Simulation summary

crystal; space group; case; theory; remark; result
C6H4ClN3; P-1, No. 2; under 0.5 GPa pressure; LDA; -; calculated min. direct gap 2.716 eV
LaZnHfAs3; P21/m, No. 11; -; PET-MAD-S 1.6 (machine-learned potential); without LO-TO splitting; highest optical phonon frequency at Γ 225 cm⁻¹
CuTlO2; P-4m2, No. 115; -; PBEsol; -; elastic modulus C44 -11.47 GPa
CrPt; P4/mmm, No. 123; -2% axial strain in the [001] direction; PBEsol+DMFT; -; calculated band-gap energy 0.00 eV